Simulation summary

| crystal | symmetry | method | remark | result |
|---|---|---|---|---|
| Na₃Co₅O₁₀ | Cm, No. 8 | HSE06 | - | sizes of the largest moments within atomic spheres (Co) 1.06 μB |
| SrRhIrAs₂ | I4̄m2, No. 119 | r2SCAN | - | formation energy -0.80 eV/atom |
| RuRh₅Al₆ | Immm, No. 71 | r2SCAN | - | interband ε2 (0.5 eV) 16; interband ε2 (0.75 eV) 18; interband ε2 (1 eV) 21; interband ε2 (1.25 eV) 23; interband ε2 (1.5 eV) 21; interband ε2 (2 eV) 17 |
| Tl₂AuInBr₆ | P1, No. 1 | r²SCAN+rVV10 shifted to the HSE06 gap | - | refractive index at long wavelengths 2.19; electronic permittivity 4.82; refractive index at 589 nm 2.31; birefringence at long wavelengths 0.112; birefringence at 589 nm 0.115; Abbe number 13 |
| CaMg₂Pt₂ | P4/mbm, No. 127 | r2SCAN | - | bulk modulus 97 GPa |
| Sr₃Al₂SnO₉ | P3̄m1, No. 164 | r2SCAN | metallic, and in good metals electrons carry most of the heat | bulk over shear modulus 2.03; longitudinal sound speed 7.06 km/s; transverse sound speed 3.85 km/s; mean sound speed 4.30 km/s; Debye temperature 562 K; minimum lattice thermal conductivity 1.6 W/(m K) |
| C₂₀H₁₅OPS₂ | P1̄, No. 2 | r²SCAN+rVV10 | - | mean Bader basin volume (C) 11.7 Å³; mean Bader basin volume (H) 6.4 Å³; mean Bader basin volume (P) 4.9 Å³; mean Bader basin volume (O) 18.0 Å³; mean Bader basin volume (S) 24.2 Å³ |
| Ca₂CoSn₂ | C2/m, No. 12 | r2SCAN | - | magnetic moment 0.00 μB/atom |
| Fr₂PdF₄ | P4/mmm, No. 123 | r2SCAN | - | electrons per atom (filled shells, Pd 4d) 8.4; band centre from the valence band top (filled shells, Pd 4d) -1.27 eV; electrons per atom (filled shells, F 2p) 5.7; band centre from the valence band top (filled shells, F 2p) -3.45 eV |
| Cs₂Rb₂IrO₄ | C2/m, No. 12 | r2SCAN | - | sizes of spin moments (with spin-orbit coupling, Ir) 1.12 μB; sizes of spin moments (with spin-orbit coupling, O) 0.26 μB |
| BaAgScSe₃ | Pnma, No. 62 | r²SCAN+rVV10 | - | field gradient Vzz (Ag) 1.79 ×10²¹ V/m²; field gradient's asymmetry (Ag) 0.00; field gradient Vzz (Ba) -2.14 ×10²¹ V/m²; field gradient's asymmetry (Ba) 0.96; quadrupole coupling size (Ba) 12.2 MHz; highest NQR line (Ba) 6.98 MHz |
| CaSc₂Se₃ | Immm, No. 71 | r2SCAN | - | formation energy -1.93 eV/atom |